thermal ALD of CuAl on Al/Cu-terminated η2-CuAl(001) (axes b < c < a) from Cu(P(CH3)3)Cp, then Al(CH3)2Cl, then H2 (doses: 10 Pa for 2 s then 100 Pa for 10 s then 100 Pa for 10 s, with 5 s purges) was studied in a mean-field microkinetic model on r²SCAN+rVV10//rev-vdW-DF2 (worse than guessing on published processes) (remark: this model missed its lab check; the precursor already loosens a ligand as it lands; the model has no sink for the precursor's carbon, so any that stays limits growth; saturation is unsure, as dense layers rebuild the surface; self-limited growth, off the film's composition), where its net Al growth per cycle (100 °C) equals 0.00 atoms/nm² and its net Cu growth per cycle (100 °C) equals 0.42 atoms/nm².
thermal ALD of RuAl on Al/Ru-terminated RuAl(110) from Ru(tmm)(CO)3, then AlH(CH3)2 (doses: 10 Pa for 2 s then 100 Pa for 10 s, with 5 s purges, tmm: trimethylenemethane) was studied in a mean-field microkinetic model on rev-vdW-DF2 (worse than guessing on published processes) (remark: this model missed its lab check; the model has no sink for the precursor's carbon, so any that stays limits growth; no growth of RuAl, with solid C favoured; that may be false, as this functional puts deposition too far uphill; the co-reactant alone keeps depositing its own metal), where its net Al growth per cycle (100 °C) equals 0.46 atoms/nm², its net Ru growth per cycle (100 °C) equals 0.00 atoms/nm², its net Al growth per cycle (300 °C) equals 0.00 atoms/nm² and its net Ru growth per cycle (300 °C) equals 0.00 atoms/nm².
thermal atomic layer deposition of Al3Ti from TiI4 followed by Al(CH3)3 on the Al-terminated Al3Ti(110) surface (doses: 10 Pa for 2 s then 100 Pa for 10 s, with 5 s purges) was studied in a mean-field microkinetic model on rev-vdW-DF2 (worse than guessing on published processes) (remark: this model missed its lab check; saturation is unsure, as dense layers rebuild the surface; the cycles deposit an excess of the co-reactant's metal, with solid C favoured; the co-reactant alone keeps depositing its own metal; not yet steady), where its net Al growth per cycle (400 °C) equals 1.7 atoms/nm².
Within a mean-field microkinetic model on optB88-vdW//rev-vdW-DF2 (worse than guessing on published processes), thermal ALD of CuAl2 on Al/Cu-terminated θ-CuAl2(101) from Cu(P(CH3)3)(acac), then AlH3(N(CH3)3) (doses: 10 Pa for 2 s then 100 Pa for 10 s, with 5 s purges, acac: acetylacetonate) (remark: this model missed its lab check; growth from the precursor alone may be false; the precursor already loosens a ligand as it lands; the model has no sink for the precursor's carbon, so any that stays limits growth; saturation is unsure, as dense layers rebuild the surface; growth, off the film's composition, with solid Al2O3 favoured; the co-reactant alone keeps depositing its own metal) is found to have a net Al growth per cycle (100 °C) of 26 atoms/nm² and a net Cu growth per cycle (100 °C) of 1.1 atoms/nm².
thermal ALD of Ni<sub>2</sub>Al<sub>3</sub> on Al-terminated Ni<sub>2</sub>Al<sub>3</sub>(10-11) using Ni(iPr-amd)2, AlI<sub>3</sub> and H<sub>2</sub> dosed in that order (doses: 10 Pa for 2 s then 100 Pa for 10 s then 100 Pa for 10 s, with 5 s purges, iPr-amd: N,N'-diisopropylacetamidinate) was studied in a mean-field microkinetic model on r²SCAN+rVV10//rev-vdW-DF2 (worse than guessing on published processes) (remark: this model missed its lab check; the precursor already loosens a ligand as it lands; the model has no sink for the precursor's carbon, so any that stays limits growth; saturation is unsure, as dense layers rebuild the surface; no growth of Ni2Al3, with solid AlN favoured; that may be false, as this functional puts deposition too far uphill; not yet steady), where its net Al growth per cycle (100 °C) equals 0.00 atoms/nm², its net Ni growth per cycle (100 °C) equals 0.0076 atoms/nm², its net Al growth per cycle (400 °C) equals 0.00 atoms/nm² and its net Ni growth per cycle (400 °C) equals 0.00 atoms/nm².